Computed values

IrFe8Nb3 [R3m, #160] / r²SCAN / field gradient Vzz (Ir) 0.01 ×10²¹ V/m²
CuIr2La5 [I4/mcm, #140], 193Ir Mössbauer parameters / r²SCAN / quadrupole splitting (Ir) -1.79 mm/s / field gradient Vzz (Ir) -10.7 ×10²¹ V/m² / field gradient's asymmetry (Ir) 0.73
TiAg2F6 [P4_2/mnm, #136], Al_Ti defect, optimal growth conditions for forming the defect / r²SCAN with HSE06 band edges (remark: further charges may be stable) / formation energy with Fermi level in mid gap -0.16 eV
Ir4Mg3Si [I4/mmm, #139], 193Ir Mössbauer parameters / r²SCAN / quadrupole splitting (Ir) -0.56 mm/s / field gradient Vzz (Ir) -3.57 ×10²¹ V/m² / field gradient's asymmetry (Ir) 0.41
Ge3TeSe2 [P3m1, #156] / r²SCAN+rVV10 and r²SCAN / electron polaron mass 0.23 m_e
tetragonal perovskite ZrSrO3, O_i defect, optimal growth conditions for forming the defect / r²SCAN with HSE06 band edges (remark: further charges may be stable; The perfect crystal gains by a distortion that a defect or a carrier set off in another calculation, so it is probably unstable at 0 K, and these numbers are for the undistorted form) / formation energy with Fermi level at valence band top (charge +2) 0.66 eV
Mn2FeO4 [C2/c] / r²SCAN+U / energy of formation -1.94 eV/atom
LaNi2Au [Pmma] / r²SCAN / quadrupole coupling size (Au) 327 MHz / highest NQR line (Au) 165 MHz
Zn2IrY [Pnma, #62] / r²SCAN / field gradient Vzz (Ir) 35.0 ×10²¹ V/m² / field gradient's asymmetry (Ir) 0.26 / quadrupole coupling size (Ir) 691 MHz / highest NQR line (Ir) 349 MHz
Mn7SnN2 [P4/mmm] / r²SCAN with spin–orbit coupling / orbital moments (spins along c, Sn) 0.003 μB / orbital moments (spins along a, Sn) 0.005 μB
Co6Fe [I4/mmm, #139] / r²SCAN with spin–orbit coupling / magnetic anisotropy constant -0.21 MJ/m³ / magnetic anisotropy energy -0.014 meV per magnetic atom
Pmn21 Ag3PS4(010) on Fd-3m Si(111) / r²SCAN+rVV10 / work of separation 1.29 J/m² / interface dipole 0.59 eV
Au3LaTe3 [R-3, #148] / r²SCAN+rVV10 / field gradient Vzz (Au) 19.5 ×10²¹ V/m² / field gradient's asymmetry (Au) 0.66
Pb2B2O5 [P1, #1], Ge_B defect, 1a position (0.2, 0.35, 0.01), optimal growth conditions for forming this defect / r²SCAN with HSE06 band edges / formation energy with Fermi level at valence band top (charge +1) -1.50 eV / formation energy with Fermi level at valence band top (charge -1) 4.66 eV
SnCu2Te3 [Imm2, #44], neutral V_Sn defect, Sn-rich growth conditions / r²SCAN+rVV10 (remark: ends as Cu on Sn's site, 4.4 Å from a vacancy of Cu) / change of net moment 0.0 μB
Zn8Ir4Ca [I4/mmm, #139] / r²SCAN / field gradient Vzz (Ir) -31.2 ×10²¹ V/m² / field gradient's asymmetry (Ir) 0.15
Bi3Al8Sr14 [R-3, #148] / r²SCAN / field gradient Vzz (Bi) -6.33 ×10²¹ V/m² / field gradient's asymmetry (Bi) 0.58 / quadrupole coupling size (Bi) 64.6 MHz / highest NQR line (Bi) 10.5 MHz
Ba4AsS2 [Cmcm, #63] / r²SCAN+rVV10 / electrons per atom (filled shells, S 3p) 5.5 / band centre from the valence band top (filled shells, S 3p) -3.55 eV
ordered Mg0.75Hg0.25O [Cmmm, #65], La_Hg defect / r²SCAN with HSE06 band edges (remark: further charges may be stable) / transition level above valence band (+1/0) 2.14 eV
Mg2Au2Ga3 [C2/m] / r²SCAN / field gradient Vzz (Au) -6.73 ×10²¹ V/m² / field gradient's asymmetry (Au) 0.47
La3Au2Sn4 [C2/m] / r²SCAN / field gradient Vzz (Au) 21.5 ×10²¹ V/m² / field gradient's asymmetry (Au) 0.30 / quadrupole coupling size (Au) 284 MHz / highest NQR line (Au) 144 MHz
Ba2HfTiO6 [P4mm], Nb on Ti's site, in the growth that favours it most / r²SCAN with HSE06 band edges (remark: further charges may be stable) / formation energy with Fermi level in mid gap -1.18 eV
MoW2S6 [P3m1, #156] / HSE06 with spin–orbit coupling / undoped conductivity over relaxation time (600 K) 9.9e-06 ×10¹⁸ per Ω m s
Ta2O5 [Cm, #8], S_O defect, 2a position (0.59, 0, 0.37), optimal growth conditions for forming this defect / r²SCAN with HSE06 band edges (remark: further charges may be stable) / formation energy with Fermi level at valence band top (charge 0) 0.10 eV
VF3 [C2/c, #15] / r²SCAN+U shifted to the HSE06 gap / refractive index at 589 nm (nearly perpendicular to the bc plane) 1.67
Ca4N2S [Cmcm, #63] / HSE06 with spin–orbit coupling / undoped Seebeck coefficient (a, 900 K) -133 μV/K / undoped Seebeck coefficient (b, 900 K) -951 μV/K / undoped Seebeck coefficient (c, 900 K) -1017 μV/K
Zn4Au2La [Cmmm, #65], 197Au Mössbauer parameters / r²SCAN / quadrupole splitting (Au) -1.53 mm/s / field gradient Vzz (Au) -14.4 ×10²¹ V/m² / field gradient's asymmetry (Au) 0.14
Li3Co2Fe2O8 [P-1] / r²SCAN+U / calculated band gap 1.28 eV
MoRu6Al5 [Immm] / r²SCAN / least unscreened plasma energy over polarisations 2.92 eV
MgSiN2(010) deposited on cubic C(110) / r²SCAN+rVV10 with HSE06 band edges (remark: this method missed its lab check) / valence offset (film less substrate) -1.18 eV / conduction offset (film less substrate) -0.89 eV
double perovskite ScCa2SbO6, V_Sc defect, optimal growth conditions for forming the defect / r²SCAN with HSE06 band edges (remark: further charges may be stable) / formation energy with Fermi level at valence band top (charge +3) 2.42 eV
Pt2CoSc4 [R-3m, #166] / r²SCAN / field gradient Vzz (Pt) -1.82 ×10²¹ V/m² / field gradient's asymmetry (Pt) 0.12